According to hybrid DFT (HSE06), KVF6 [R-3] has a calculated lowest direct bandgap of 5.11 eV.
According to RPBE, orthorhombic LuY2BeB5 [Amm2, No. 38] (compare: mixture) has an electronic band gap from the Hammer–Hansen–Nørskov (RPBE) functional of 0.00 eV.
At the DFT (r2SCAN) level, tetragonal Ti6OsSb [P4/mmm, No. 123] shows an E_f of -0.36 eV per atom.
At the G0W0 from r2SCAN level, rhombohedral NaNbN2 [R-3m, No. 166] (start: r²SCAN) shows a lowest direct r2SCAN+G0W0 bandgap of 2.07 eV and a difference between the direct and fundamental band gaps (G0W0 from r2SCAN) of 0.28 eV.